Calculated properties

At the LAK on r2SCAN geometries level, an O atom (bonded to 2 In and 1 Ga at 1.87 to 2.24 Å) in InGaZnO₄ in the amorphous phase (defect-free quenched configuration #3) (remark: such values missed their lab check; a learned potential made the glass) shows a quadrupole coupling C_Q of ¹⁷O of 5.48 MHz.